First-principles data

DFT-r2SCAN run on CsK3S2 in P-4m2 finished: minimum optical phonon frequency ω_min at the Γ point (imaginary modes negative) = 57.09 cm⁻¹